First-principles data

compound	space group	system	theory	remark	result
Y$_2$PdGa$_7$	P$\bar{4}$m2	-	r²SCAN	-	cell parameter a 4.178 Å; cell length c 10.65 Å
Ca$_3$Pt$_4$Ga$_2$	C2/m	-	mTASK	doubtful	DOS near E$_F$ (about ±0.2 eV) 0.383 states/eV per atom
Mg$_2$AuAg(110)	Fm$\bar{3}$m	d$_{slab}$ = 9.2 Å	r2SCAN+D3(BJ)-ATM+SOC	-	calculated band gap E$_g$ 0.00 eV
CdIn$_2$O$_4$ (cadmium indium oxide)	I4$_1$/amd	Hf substitutional on In, 1/8 substitution	HSE06	-	calculated largest gap near E$_F$ 2.371 eV; calculated gap between the highest occupied and lowest unoccupied levels 0.000 eV
V$_5$Mo$_2$(100)	C2/m	d$_{slab}$ = 13.4 Å	LDA	-	work function Φ 4.20 eV
CsNa$_2$H$_2$F(010)	Immm	d$_{slab}$ = 6.9 Å	HISS+SOC	-	calculated minimum direct energy gap 4.405 eV
LiSrP	P4/nmm	neutral vacant Sr site, 24-atom simulation cell, with respect to the elemental phases	PBEsol	doubtful: it includes the strain energy of another functional's geometry	E$_{form}$ 3.79 eV
BaCoP2O7	P-1	Sb substituting for P (site 2 of 2), 1 in 8	r²SCAN	-	calculated largest gap near E$_F$ 1.631 eV
CoCuAl$_2$	Fm$\bar{3}$m	neutral Al-on-Cu antisite defect, 32 atoms/cell	LDA	-	DOS near E$_F$ (about ±0.4 eV) 0.483 states/eV per atom
ScCo$_2$ZnGe$_2$	P$\bar{3}$m1	Ni substitutional on Co, 1/12 substitution	HSE06	-	ΔE$_{sub}$ -0.83 eV
PoSbBr	P3m1	Ta substitutional on Po, 1/9 substitution	HSE06+D3(BJ)	-	calculated gap between the highest occupied and lowest unoccupied levels 0.311 eV; total magnetic moment per cell 1 Bohr magnetons; maximum site-projected spin moment 0.640 Bohr magnetons
LaRhGeO	P4/nmm	-	r²SCAN	-	DOS near E$_F$ (about ±0.2 eV) 0.255 states/eV per atom
cubic Ba2IrZnO6	Fm-3m	F replacing O, 1 in 18	HSE06	not the ground state; doubtful: it includes the strain energy of another functional's geometry	ΔE$_{sub}$ -1.68 eV
ilmenite-type calcium metastannate	-	Cd substitutional on Sn, 1/6 substitution	r²SCAN	-	total magnetic moment per cell 2 Bohr magnetons; maximum site-projected spin moment 0.285 Bohr magnetons
MgTe	Imm2	Bi substituting for Te, under +0.5% of biaxial strain in the (110) plane, 1 in 16	PBEsol	-	cell parameter a 4.546 Å; lattice constant b 4.577 Å; cell length c 6.473 Å; doped-site bond distance d$_{avg}$, averaged over the 4 nearest neighbours 2.851 Å; relative change in volume per atom 0.294 %
YRh$_2$Sn	P4/mmm	neutral Y-on-Sn antisite defect, 32-atom simulation cell, with respect to the elemental phases	HSE06	doubtful: it includes the strain energy of another functional's geometry	E$_{form}$ -0.41 eV
NbSe$_2$ (niobium(IV) selenide)	P$\bar{6}$m2	Sn substitutional on Se (site 4 of 4), 1/24 substitution	rVV10	-	DOS near E$_F$ (about ±0.4 eV) 0.730 states/eV per atom
BaAuSbSe$_3$	P2$_1$/m	-	OFR2	doubtful: it includes the strain energy of another functional's geometry	ΔH$_f$ -0.84 eV/atom
Mg$_2$Pd$_3$AuZn$_{10}$	Cm	-	HSE12s+SOC	-	calculated band gap E$_g$ 0.00 eV
LaOAt	P4/nmm	-	LAK	-	CBM effective mass 0.83 m_e
TaTe$_4$ (tantalum tetratelluride)	P4/mcc	-	optB86b-vdW	-	ΔH$_f$ -0.24 eV/atom
YPtAu$_2$	I$\bar{4}$m2	neutral Y-on-Au antisite defect (site 2 of 2), 36-atom simulation cell, with respect to the elemental phases	PET-OMat-S (machine-learned potential)	-	E$_{form}$ -0.32 eV
MnBi2S4	I41/amd	-	LDA	-	maximum site-projected spin moment 4.362 Bohr magnetons
AgCu$_3$Ni$_2$Sn$_2$	C2/m	-	PBEsol	-	DOS near E$_F$ (about ±0.4 eV) 0.366 states/eV per atom